DFT results

Task: estimate the r²SCAN result for the (11$\bar{2}$0) face of copper beryllium aluminum oxide CuBe$_{2}$AlO$_{4}$ (P$\bar{3}$m1).
Answer: surface energy 1.51 J/m2

Task: estimate the r²SCAN result for the (01$\bar{1}$2) face of Zr-Re-Co compound Zr$_{3}$Re$_{5}$Co (R$\bar{3}$).
Answer: surface energy 2.94 J/m2